{"formula": "rhombohedral TiZrHf₅N₇", "sg": "R3m", "case": "bismuth incorporated on the hafnium sublattice (site 5 of 5), 6.67% Bi", "xc": "PBE", "density of states within about 0.4 eV of the Fermi level [states/eV per atom]": 0.329}
{"formula": "trigonal CuAl₂", "sg": "P3̄m1", "case": "silver incorporated on the copper sublattice, under +2% of biaxial strain in the (0001) plane ({111} on the underlying cubic axes), 1 in 9", "xc": "PBEsol", "density of states within about 0.4 eV of the Fermi level [states/eV per atom]": 0.297}
{"formula": "VMo3N4", "sg": "P-3m1", "case": "Mn substituting for V, 1 in 4", "xc": "PBE", "remark": "doubtful", "density of states within about 0.4 eV of the Fermi level [states/eV per atom]": 0.452}
{"formula": "hexagonal MoTiSe₄", "sg": "P6̄m2", "case": "arsenic incorporated on the selenium sublattice (next to 3 Mo), 1 in 16", "xc": "rev-vdW-DF2", "density of states within about 0.4 eV of the Fermi level [states/eV per atom]": 0.453}
{"formula": "tetragonal TaTiC₂", "sg": "P4/mmm", "case": "niobium incorporated on the titanium sublattice, 1 in 8", "xc": "PBEsol", "density of states within about 0.4 eV of the Fermi level [states/eV per atom]": 0.299}
{"formula": "RuIr3O8", "sg": "Cmmm", "xc": "PBE", "density of states within about 0.4 eV of the Fermi level [states/eV per atom]": 0.490}
{"formula": "tetragonal TaSiAs", "sg": "P4/nmm", "case": "zirconium incorporated on the tantalum sublattice, 12.5% Zr", "xc": "PBEsol", "density of states within about 0.4 eV of the Fermi level [states/eV per atom]": 0.244}
{"formula": "orthorhombic Ti₃NbC₄", "sg": "Pmmm", "xc": "PBEsol", "density of states within about 0.4 eV of the Fermi level [states/eV per atom]": 0.262}
{"formula": "tetragonal VTaN", "sg": "P4/nmm", "case": "neutral vanadium-on-tantalum antisite defect, 24-atom cell", "xc": "PBEsol", "density of states within about 0.4 eV of the Fermi level [states/eV per atom]": 0.521}
{"formula": "Pt4S2SbSe5", "sg": "P3m1", "case": "far pair", "xc": "vdW-DF", "density of states within about 0.4 eV of the Fermi level [states/eV per atom]": 0.263}
{"formula": "Co2Ni2SiGe", "sg": "Pm", "xc": "PBE", "density of states within about 0.4 eV of the Fermi level [states/eV per atom]": 0.790, "spin polarisation near the Fermi level [%]": -11.34, "largest spin moment on one atom [μB]": 0.294}
{"formula": "monoclinic Sn₂Zn₃Ag₃", "sg": "Pm", "case": "aluminum incorporated on the zinc sublattice (site 1 of 3), under -0.5% of biaxial strain in the (010) plane (on the ordered crystal's own axes), 16.7% Al", "xc": "PBEsol", "density of states within about 0.4 eV of the Fermi level [states/eV per atom]": 0.302}
{"formula": "orthorhombic ordered Si₁.₅Ge₀.₅C", "sg": "Imm2", "case": "boron incorporated on the carbon sublattice, 25% B", "xc": "PBEsol", "density of states within about 0.4 eV of the Fermi level [states/eV per atom]": 0.077}
{"formula": "TaIrSi", "sg": "Pnma", "case": "Ga substituting for Si, 25% Ga", "xc": "PW91", "density of states within about 0.4 eV of the Fermi level [states/eV per atom]": 0.411}
{"formula": "hexagonal PtIrMn₆", "sg": "P6̄m2", "case": "copper incorporated on the manganese sublattice (site 2 of 2), under +1% of biaxial strain in the (0001) plane, 8.33% Cu", "xc": "PBE", "remark": "doubtful: the cells may be in different spin or electronic states, so their differences needn't come from the stated change", "density of states within about 0.4 eV of the Fermi level [states/eV per atom]": 1.111, "spin polarisation near the Fermi level [%]": -6.10, "net spin moment of the cell [μB]": 7.945, "largest spin moment on one atom [μB]": 2.639}
{"formula": "rhombohedral Al₄Cd", "sg": "R3̄m", "xc": "PBEsol", "remark": "doubtful", "density of states within about 0.4 eV of the Fermi level [states/eV per atom]": 0.373}